At the r2SCAN level, ordered Zn0.5Hg0.5AsP (P2221) (2 + 2 superlattice) shows an avg. distance from Hg to its 4 NNs of 2.676 Å.